First-principles data

gaseous Zr(SiH3)(NMe2)3, name: tris(dimethylamido)(silyl)zirconium by binary-encounter-Bethe (BEB) theory on Hartree-Fock orbitals with an ωB97M-V threshold (remark: not checked against measurements) => total EI cross section (10 eV) 0.800 Å², total EI cross section (12 eV) 2.22 Å², total EI cross section (15 eV) 5.40 Å², total EI cross section (20 eV) 12.1 Å², total EI cross section (30 eV) 22.1 Å², total EI cross section (50 eV) 30.1 Å²
gaseous RuMeF2, name: difluoro(methyl)ruthenium by binary-encounter-Bethe (BEB) theory on G0W0 levels//ωB97X-D3(BJ) (remark: not checked against measurements) => total EI cross section (10 eV) 0.0100 Å², total EI cross section (12 eV) 0.262 Å², total EI cross section (15 eV) 1.09 Å², total EI cross section (20 eV) 3.40 Å², total EI cross section (30 eV) 6.78 Å², total EI cross section (50 eV) 9.83 Å²
gaseous TiF3, name: titanium trifluoride by binary-encounter-Bethe (BEB) theory on G0W0 levels//ωB97X-D3(BJ) (remark: not checked against measurements) => total EI cross section (10 eV) 0.00971 Å², total EI cross section (12 eV) 0.0789 Å², total EI cross section (15 eV) 0.178 Å², total EI cross section (20 eV) 1.31 Å², total EI cross section (30 eV) 3.32 Å², total EI cross section (50 eV) 5.42 Å²
gaseous SiH2(iPr), name: dihydrido(isopropyl)silicon by binary-encounter-Bethe (BEB) theory on G0W0 levels//ωB97X-D3(BJ) (remark: not checked against measurements) => total EI cross section (10 eV) 0.288 Å², total EI cross section (12 eV) 0.741 Å², total EI cross section (15 eV) 2.25 Å², total EI cross section (20 eV) 5.47 Å², total EI cross section (30 eV) 9.91 Å², total EI cross section (50 eV) 13.0 Å²
gaseous BCl2, name: boron dichloride by binary-encounter-Bethe (BEB) theory on G0W0 levels//ωB97X-D3(BJ) (remark: not checked against measurements) => total EI cross section (10 eV) 0.0909 Å², total EI cross section (12 eV) 0.279 Å², total EI cross section (15 eV) 1.11 Å², total EI cross section (20 eV) 3.18 Å², total EI cross section (30 eV) 5.97 Å², total EI cross section (50 eV) 8.14 Å²
gaseous In(hfac), name: (hexafluoroacetylacetonato)indium by binary-encounter-Bethe (BEB) theory on Hartree-Fock orbitals with an ωB97M-V threshold (remark: not checked against measurements) => total EI cross section (10 eV) 0.115 Å², total EI cross section (12 eV) 0.734 Å², total EI cross section (15 eV) 1.69 Å²
gaseous BMe3(thf), name: trimethyl(tetrahydrofuran)boron by binary-encounter-Bethe (BEB) theory on G0W0 levels//ωB97X-D3(BJ) (remark: not checked against measurements) => total EI cross section (10 eV) 0.0272 Å², total EI cross section (12 eV) 0.616 Å², total EI cross section (15 eV) 3.10 Å², total EI cross section (20 eV) 8.64 Å², total EI cross section (30 eV) 16.9 Å², total EI cross section (50 eV) 23.6 Å²
gaseous VEtCl3, name: trichloro(ethyl)vanadium by binary-encounter-Bethe (BEB) theory on Hartree-Fock orbitals with an ωB97M-V threshold (remark: not checked against measurements; its ionization threshold is unsure) => total EI cross section (10 eV) 0.0736 Å², total EI cross section (12 eV) 0.220 Å², total EI cross section (15 eV) 1.72 Å²